Simulation summary

We ran rev-vdW-DF2//r2SCAN+rVV10 on the etch step *Mo + *I → MoI(g) (the Mo is an adatom, and takes I from the terrace) on Mo(110) with 0.9 I/nm² on the terrace (in-plane supercell area: 1.12 nm2) (remark: not checked against measurements; the open-shell product is less sure) and found that its reaction energy (to the separated products) is 6.47 eV and its desorption energy of the gaseous product is 6.33 eV.
We ran RPBE//rev-vdW-DF2 on the reaction Ru(Me-amd)2* + O* → Ru(Me-amd)* + CH3NC(CH3)(O)NCH3* on Ru(0001) (Me-amd: N,N'-dimethylacetamidinate) (remark: this method puts whole depositions too far uphill) and found that its reaction energy (each species adsorbed separately) is 0.88 eV.